Simulation summary

Compound & System & Theory & Remark & Change in the ideal tensile strength from the clean boundary's [%] \\
\hline
substitutional Zn at the Σ5(310)[001] symmetric tilt grain boundary in fcc Cu & 40-site bicrystal (narrowest width 3.6 Å, GBs 12 Å apart) with one Zn per 0.20 nm² of GB, stretched normal to the GB plane at 0 K with the lateral cell vectors frozen & RPBE & not checked against measurements; too small to tell from the scatter between runs & 1.1 \\